| formula | symmetry | method | result |
|---|---|---|---|
| ordered W$_{0.5}$Mo$_{0.5}$S$_2$ | Pm | r2SCAN+rVV10 | magnetic moment per atom 0.00 μ_B/atom |
| NiK$_2$O$_2$ | I4/mmm | r2SCAN | shear elastic modulus 16 GPa; modulus of elasticity 42 GPa |
| MnCrO$_5$As | C2/c | r2SCAN | formation energy from the elements -1.85 eV per atom |
| PdCo$_2$MnN | P4$_2$/mmc | r2SCAN | formation energy from the elements -0.20 eV per atom |